{"formula": "marcasite-type RuN2", "case": "substitutional Au on the Ru site, 1 in 8", "xc": "HSE06", "ΔE_sub [eV]": 2.62}